Calculated properties

At the the study of doping limits (r²SCAN, against HSE06's band edges) level, Zn2GaO2N (space group Cmc2_1, No. 36) shows a p-type Fermi-level pinning energy above the valence-band maximum of 1.98 eV and an n-type pinning energy below the CBM of -0.74 eV.